Calculated properties

| compound | system | theory | remark | result |
|---|---|---|---|---|
| F-terminated rutile GeO2(110) (terminal fluorine 5.6 nm⁻², bridging fluorine 5.6 nm⁻²) with HF then adsorbed at a coverage of 3.7 nm⁻² | lateral cell area of 1.07 nm² | r2SCAN+rVV10 | a rebuilt layer, which a real surface needn't reach; sensitive to the slab's thickness | ⟨q_Bader⟩, added H, CN_O = 1 0.66 e; mean length of the H-O bonds formed by added H with O coordination number 1 0.988 Å |
| GaN(0001), with three F for every four top Ga atoms, after adsorbing 7.6 HF per nm² | 1.05 nm² cell | r2SCAN+rVV10 | a rebuilt layer, which a real surface needn't reach; the polar slab has an unscreened field | ⟨Q_Bader⟩ for added F bound to 2 Ga, the highest of which is more than 0.6 Å above it -0.78 e; mean fluorine–gallium bond length for added fluorine that is 2-fold coordinated by gallium and sits over 0.6 Å below at least one of those atoms 1.967 Å |
| reconstructed SrO-terminated tetragonal SrTiO3(001) after hydroxylation, with bridging OH on two Sr and lattice OH, in which 0.8 OH per nm² have been replaced by Cl | lateral cell area of 1.21 nm² | r2SCAN+rVV10 | - | ⟨q_Bader⟩, added Cl, CN_Sr = 2 -0.82 e; mean length of the Cl-Sr bonds formed by added Cl with Sr coordination number 2 2.990 Å |
| initially bare GaAs(110), after adsorbing 11.8 H per nm² | 1.35 nm² cell | r2SCAN+rVV10 | a rebuilt layer, which a real surface needn't reach | ⟨q_Bader⟩, added H, CN_Ga = 1 -0.36 e; mean length of the H-Ga bonds formed by added H with Ga coordination number 1 1.551 Å |
| hexagonal La2O3(0001), originally bare, with an adsorbed HBr density of 1.7 nm⁻² | lateral cell area of 1.20 nm² | r2SCAN+rVV10 | - | ⟨q_Bader⟩, added H, CN_O = 1 0.56 e; mean length of the H-O bonds formed by added H with O coordination number 1 0.965 Å |
| bare Au(111) following fluorine adsorption, 13.7 × 10¹⁴ cm⁻² F added | lateral cell area of 0.87 nm² | r2SCAN+rVV10 | a rebuilt layer, which a real surface needn't reach | ⟨q_Bader⟩, added F, CN_Au = 1 -0.58 e; mean length of the F-Au bonds formed by added F with Au coordination number 1 2.027 Å |
| initially bare diamond(100), with symmetric dimers (2×1), after adsorbing 4.0 HCl per nm² | lateral cell area of 1.01 nm² | r2SCAN+rVV10 | r2SCAN+rVV10's magnetism here may be an artefact | ⟨q_Bader⟩, added Cl, CN_C = 1 -0.26 e; mean length of the Cl-C bonds formed by added Cl with C coordination number 1 1.788 Å |
| a rearranged form of bare β-Si3N4(0001), after adsorbing 4.0 Cl per nm² | 1.50 nm² cell | r2SCAN+rVV10 | a rebuilt layer, which a real surface needn't reach | ⟨q_Bader⟩, added Cl, CN_Si = 1 -0.78 e; mean length of the Cl-Si bonds formed by added Cl with Si coordination number 1 2.036 Å |